## Ac4GeSe3 (space group R-3m, no. 166)
r²SCAN results
B_0: 60 GPa

## HgCuAgSiS4 (space group Pc, no. 7)
r²SCAN results
B_0: 70 GPa

## Mg2Si5N8 (space group Cc)
r²SCAN results
B_0: 165 GPa

## Sn2Ir2Sr (space group P4/nmm, no. 129)
r2SCAN+rVV10 results
B_0: 121 GPa

## SnZr3O8 (space group P-43m, no. 215)
r²SCAN results
B_0: 224 GPa

## Al3MoHf2 (space group R-3m, no. 166)
r²SCAN results
B_0: 147 GPa

## Ga3CuP2Se2 (space group P-4m2, no. 115)
r2SCAN+rVV10 results
B_0: 81 GPa

## AlNi2Y2 (space group Immm, no. 71)
r²SCAN results
B_0: 96 GPa